DFT results

When the reaction O-H* + (O)2Si(SiCl3)Cl* → (O)3Si(SiCl3)* + HCl (later ligand exchange; following O-H* + Si2Cl6 → O-Si(SiCl3)Cl2* + HCl and then O-H* + O-Si(SiCl3)Cl2* → (O)2Si(SiCl3)Cl* + HCl; the grafted Si is bonded to two O of the surface; SiCl3 = trichlorosilyl) on amorphous SiO₂ with 4.1 OH/nm² (1.45 nm² surface cell) is calculated with r2SCAN+rVV10 (remark: may be largely strain; one patch of a glass that a learned potential made), the new Si-O bond length in the product is 1.70 Å.